Calculated properties

Te2As2S in R-3m was studied in evGW0@r²SCAN, where its calculated band gap Eg equals 0.87 eV. L21 AlCu2Mn was studied in LDA, where its lowest zone-centre optic mode frequency (negative when imaginary) equals 161.3 cm^-1. KSSeTl in Ima2, #46 (uniaxial strain ∥ [010]: +2.25%) was studied in r2SCAN (remark: without LO-TO splitting), where its highest optical phonon frequency at Γ equals 271 cm^-1. the barium calcium gold antimonide BaCaAuSb in F-43m, #216 was studied in r2SCAN (remark: without LO-TO splitting), where its highest optical phonon frequency at Γ equals 129 cm^-1.